ordered Ga₀.₂₅Al₀.₇₅Sb [Cc], zinc-for-aluminum substitution (site 1 of 3), site fraction 1/12; BLYP (remark: doubtful: it includes the strain energy of another functional's geometry); substitution energy E_sub: 0.78 eV
Ba2Ag6As5 [I4/mmm], (101) surface, 4.5 Å film; SevenNet-l3i5 (machine-learned potential); surface energy: 0.39 J/m2
SnCu₂ [P4/nmm], arsenic-for-tin substitution, site fraction 1/8; DFT (PBEsol) (remark: doubtful); substitution energy E_sub: 0.30 eV
InSr₂As₂ (100) [Cmc2₁], 6.5-Å-thick slab; optB88-vdW (remark: doubtful: it includes the strain energy of another functional's geometry); surface energy: 0.71 J/m2